Computed values

Within r2SCAN+U, Fe2NiO4 (space group Ima2, #46) is found to have a net spin moment of 1.14 μ_B/atom. When Fe2NiO4 (Fd-3m) is measured, the saturation moment per atom is 0.317 μB.
Sr2YAlO5 (space group C2/m) was studied in r2SCAN, where its net spin moment equals 0.00 μ_B/atom.
HfMgN3V (space group C2/m, #12) was studied in r2SCAN, where its net spin moment equals 0.00 μ_B/atom.
Within r2SCAN+rVV10, GaRhSb3Y (space group Cmcm, #63) is found to have a net spin moment of 0.00 μ_B/atom.